formula & system & theory & remark & result \\
\hline
gaseous NiI & name: nickel monoiodide & ωB97M-V//ωB97X-D3(BJ) & a ground state's spin is unsure & proportion of Ni 4s character in the extra electron's orbital in the optimised anion structure 64 %; proportion of I 5p character in the extra electron's orbital in the optimised anion structure 16 %; fraction of the relaxed anion's excess-electron orbital outside the occupied free-atom shells 15 %; r$_{rms}$ of the extra electron's orbital in the relaxed anion 2.3 Å \\
gaseous Ni(OAc) & name: (acetato)nickel & ωB97M-V//ωB97X-D3(BJ) & a ground state's spin is unsure & proportion of Ni 4s character in the extra electron's orbital in the optimised anion structure 73 %; proportion of O 2p character in the extra electron's orbital in the optimised anion structure 6 %; fraction of the relaxed anion's excess-electron orbital outside the occupied free-atom shells 18 %; r$_{rms}$ of the extra electron's orbital in the relaxed anion 2.2 Å \\